DFT results

r2SCAN+rVV10//rev-vdW-DF2 run on loss of one H atom from adsorbed CH3OH to the Al/Rh-terminated RhAl(110) surface, leaving CH3O* and H* (remark: not checked against measurements) finished: ΔE_rxn (species adsorbed separately) = -0.80 eV
r2SCAN+rVV10//rev-vdW-DF2 run on elementary step *HF → *F + *H on Rh(111) (remark: not checked against measurements; the slab's lower magnetic state isn't used) finished: ΔE_rxn (species adsorbed separately) = -0.47 eV
rev-vdW-DF2 run on F-transfer step from adsorbed AlF2 to the Mo(321) surface, AlF2* → AlF* + F* (remark: this method puts whole depositions too far uphill) finished: ΔE_rxn (species adsorbed separately) = -0.30 eV
optB88-vdW//rev-vdW-DF2 run on the reaction BBB* → B2* + B* on Si-terminated tetragonal MoSi2(112) (remark: not checked against measurements; the surface itself rearranges; an adsorbed atom has sunk below the surface) finished: ΔE_rxn (species adsorbed separately) = 0.13 eV
PBE0-D3(BJ) on r2SCAN+rVV10 geometries run on OSG network (SiCOH) of composition Si32C16O48H32 whose bridging units are 25% CH2, reaction Si-C + HCl → Si-Cl + H-C of one molecule with one Si-C bond, at one 1.9 Å bond picked for a low product, with the attacked Si bonded to 1 O and 3 C, and the leaving C to 2 H and 2 Si at angles of 108°, 109° and 117° to the bond (remark: the same calculation in r2SCAN+rVV10 missed its lab check on reaction energies; the glass is a bond-switching model) finished: energy change on reaction, starting from the free gas and the gas-free glass (negative when favoured) = -1.11 eV
r2SCAN+rVV10 run on hydroxylated monoclinic HfO2(-111), with 2.3 terminal OH, 2.3 bridging OH and 2.3 H2O per nm², etch step *Hf + *OH + HF(g) + NH3(g) → *Hf-F + H2O(g) + NH3(g) (HF turning OH into H2O, with NH3 as the proton's relay), 1.31 nm² cell (remark: not checked against measurements; the product is barely a minimum) finished: ΔE from separated reactants to adsorbed products, prior to desorption = -2.15 eV
rev-vdW-DF2 run on dissociation of adsorbed SiH3Cl into adsorbed SiH3 and adsorbed Cl on the Ru/Si-terminated (110) surface of CsCl-type RuSi (remark: not checked against measurements) finished: ΔE_rxn (species adsorbed separately) = 0.34 eV
rev-vdW-DF2//r2SCAN+rVV10 run on W (110), bare, reaction HfCl4 → HfCl3* + Cl* at a full inhibitor layer of CF3COOH (bound by CF3COOH → C2OF3* + O* + ½ H2; 3.4 per nm²), 1.48 nm² cell (remark: not checked against measurements) finished: reaction energy to the adsorbed products, relative to the separated reactants = -1.34 eV
HSE06-D3(BJ)//r2SCAN+rVV10 run on amorphous SiO2 with 4.1 OH per nm², reaction [C6H14Si]H* + RuO4 → [C6H14Si]ORuO2(OH)* at a full inhibitor layer of butyl(dimethylamino)dimethylsilane (bound by SiMe2(nBu)(NMe2) + H* → SiC6H15* + C2H7N; 2.1 per nm²), 1.45 nm² cell (remark: not checked against measurements; one patch of a glass that a learned potential made; the slab has a lower form) finished: reaction energy to the adsorbed products, relative to the separated reactants = -1.95 eV
r2SCAN+rVV10 run on amorphous Ta2O5 surface bearing 4.7 OH groups per nm², reaction O-H* + Si(nPr)(OMe)3 → O-Si(nPr)(OMe)2* + MeOH (Si(nPr)(OMe)3 = trimethoxy(propyl)silane), 1.27 nm² cell (remark: not checked against measurements; one patch of a glass that a learned potential made; the slab has a lower form) finished: overall energy change from isolated reactants to isolated products (with annealing of the surface) = -1.32 eV
r2SCAN+rVV10//rev-vdW-DF2 run on loss of one Cl atom from adsorbed AlHCl2 to the Al/Co-terminated CoAl(110) surface, leaving AlHCl* and Cl* (remark: this method puts whole depositions too far uphill; the slab's lower magnetic state isn't used) finished: ΔE_rxn (species adsorbed separately) = -0.49 eV
r2SCAN+rVV10 run on Pt(111) with 3.7 Cl per nm² on its terrace, etch step *PtCl + *Cl → PtCl2(g) (the Pt is an adatom, and takes Cl from the terrace), 1.07 nm² cell (remark: not checked against measurements; its electronic state is in doubt) finished: reaction energy with the adsorbed products as the final state = -0.25 eV, reaction energy to the adsorbed product in its most stable configuration found = -0.49 eV
optB88-vdW//rev-vdW-DF2 run on surface reaction CHCC_ads → CHC_ads + C_ads over Ir(211) (remark: not checked against measurements) finished: ΔE_rxn (species adsorbed separately) = -0.66 eV
ωB97M-V//r2SCAN+rVV10 run on amorphous Si3N4 with 4.3 NH2 and 4.3 NH per nm², reaction RuCpEt(CO)2 → Ru(C5H5)Et(CO)* + CO (RuCpEt(CO)2 = dicarbonyl(cyclopentadienyl)(ethyl)ruthenium) at a full inhibitor layer of acetylacetone (enol) (bound by Hacac + NH2* → C5H7O2* + NH3; 3.4 per nm²), less one molecule per cell,, 1.16 nm² cell (remark: not checked against measurements; its edge-sharing tetrahedra may be unusually reactive; one patch of a glass that a learned potential made; the slab has a lower form) finished: reaction energy to the adsorbed products, relative to the separated reactants = 1.55 eV, E(separated products) − E(separated reactants) = 1.62 eV
r2SCAN+rVV10//rev-vdW-DF2 run on the reaction HCHO* → HCO* + H* on Al/Sc-terminated Al3Sc(111) (remark: not checked against measurements) finished: ΔE_rxn (species adsorbed separately) = 0.43 eV
rev-vdW-DF2 run on the reaction CH3CH(CH3)NCHCHNH* → CH3CH(CH3)NCHCHN* + H* on Ni/Si-terminated NiSi(111) (remark: not checked against measurements; the surface itself rearranges) finished: ΔE_rxn (species adsorbed separately) = 0.16 eV